DFT results

Ga3AlP4 (P-43m), Li on Al's site, an ordered alloy | HSE06 | d_min(Li–P), q = -2: 2.35 Å | Li displacement from the ideal lattice site, charge state -2: 0.01 Å